Simulation summary

* W self-diffusion along the Σ3 (112)[1-10] symmetric tilt grain boundary in bcc W: GGA-PBEsol (remark: the same calculation in r2SCAN missed its lab check) tungsten vacancy formation energy 3.08 eV, W self-interstitial formation energy 7.46 eV